First-principles data

BaSiGe (space group P2/m, #10), periodic 1/1 multilayer by SevenNet-l3i5 (machine-learned potential) => V/N 27.5 Å3/atom
CoSn2 (space group I4/mcm) by DFT (PBEsol) => calculated electronic band gap 0.00 eV
ordered Cs$_{0.5}$Rb$_{0.5}$MgSb (space group P4mm, #99) by HSEsol => compression modulus 21 GPa
BiInMnZr$_6$ (space group P$\bar{6}$, #174) by HSE06 hybrid DFT (remark: doubtful: it includes the strain energy of another functional's geometry) => E$_{form}$ -0.09 eV per atom